Formula, Symmetry, System, Method, Result
diamond-cubic Ge, Fd-3m, Y on Ge's site, HSE, "distance from the Y atom to its nearest neighbour, Ge (charge 0) 2.75 Å; displacement of the Y atom from the lattice site (charge 0) 1.10 Å; distance from the Y atom to its nearest neighbour, Ge (charge -1) 2.79 Å; displacement of the Y atom from the lattice site (charge -1) 1.15 Å"
zinc-blende GeSi, F-43m, Y-for-Si substitution, DD-RSH-CAM, "distance from the Y atom to its nearest neighbour, Ge (charge +1) 2.71 Å; displacement of the Y atom from the lattice site (charge +1) 1.10 Å; distance from the Y atom to its nearest neighbour, Ge (charge 0) 2.71 Å; displacement of the Y atom from the lattice site (charge 0) 1.08 Å; distance from the Y atom to its nearest neighbour, Ge (charge -1) 2.75 Å; displacement of the Y atom from the lattice site (charge -1) 1.10 Å"